## InAl₂Sb₃ (Cc, No. 9)
r2SCAN results
mass density: 4.74 g/cm3
energy above the convex hull of competing phases: 3 meV atom⁻¹
E_coh: 3.13 eV atom⁻¹

## AlZr₃N₂ (P6₃/mmc, No. 194)
the RPA on formation and cohesion (on r2SCAN's orbitals) results
remark: from hcp Zr
random-phase-approximation (RPA) formation energy: -1.39 eV atom⁻¹

## RbCaAs (P4/nmm)
r2SCAN results
mass density: 3.17 g/cm3
energy above the convex hull of competing phases: -99 meV atom⁻¹
E_coh: 2.94 eV atom⁻¹

## Nb₂₀Si₁₂C (P3̄1m, No. 162), spin polarization neglected
r2SCAN results
average volume per atom: 16 Å^3/atom

## TeS₂ (R3̄m, No. 166)
HSE06+D3 results
frequency of the lowest-lying optic mode at the zone centre: -68 cm-1
ω_max(Γ) without LO-TO splitting: 313 cm-1

## Ra3Er2O5Cl2 (I4/mmm)
r2SCAN results
remark: 4f moments left out
net spin moment: 0.0 μ_B/atom

## Cr₃NiP₄ (Pm, No. 6)
r2SCAN results
mass density: 5.55 g/cm3
energy above the convex hull of competing phases: 54 meV atom⁻¹
E_coh: 4.08 eV atom⁻¹
density of states at the Fermi level: 0.40 per eV per atom

## ordered HgSe₀.₂₅S₀.₇₅ (Pmn2₁, No. 31), (120) facet
r2SCAN results
remark: perhaps lowered by a distortion
surface energy σ: 0.2 J m-2